According to DFT-PBEsol, the band of the bend of SiH bonded to Ge and two Si (4 modes per cell) at the reacting site before the step H* + H* → H2(g) (at two bonded surface atoms (Si-H and Ge-H)) on H-covered Si(110) (1.3 nm² cell) (remark: not checked against measurements) has an infrared band strength per cell for out-of-plane polarisation of 1.4 km/mol.